formula  symmetry  system  method  result
Hf  P63/mmc  vacancy-assisted gallium migration, substitutional on the Hf site, paired with V_Hf  r2SCAN meta-GGA  μ(Ga) at the transition state 0 Bohr magnetons; relaxation volume at the saddle point -17.0 Å³; shortest Ga-Hf interatomic distance at the saddle point 2.80 angstrom
TaSi2  P6222  interstitial gallium (Ga_i) diffusion  r2SCAN meta-GGA  μ(Ga) at the transition state 0 Bohr magnetons; relaxation volume at the saddle point 19.6 Å³; shortest Ga-Si interatomic distance at the saddle point 2.25 angstrom; shortest Ga-Ta interatomic distance at the saddle point 2.52 angstrom